Calculated properties

Formula; Symmetry; System; Functional; Electron affinity χ [eV]; measured
KSrCO₃F; P-6m2, No. 187; (11-20) facet, film 5.2 angstroms in thickness; DFT-PBEsol; 1.65; -
alpha-cristobalite SiO2; P41212; (001) surface, 8.8 Å film; hybrid DFT (HSE06); 3.91; SiO2 (amorphous): electron affinity 0.9 eV (298 K)